Computed values

[MACE-MPA-0 (machine-learned potential)] theta-CuGa2 in P4/mmm, -0.75% isotropic strain within the (001) plane (remark: without LO-TO splitting): ω_max(Γ) = 198 cm-1
[MACE-MPA-0 (machine-learned potential)] Hf2Ta3Nb2C7 in I4mm: modulus of rigidity (Hill average) = 213.5 GPa, E_Hill = 527.4 GPa, stiffness matrix element C11 = 610.3 GPa, stiffness matrix element C12 = 233.5 GPa, stiffness matrix element C13 = 152.7 GPa, stiffness matrix element C33 = 687.0 GPa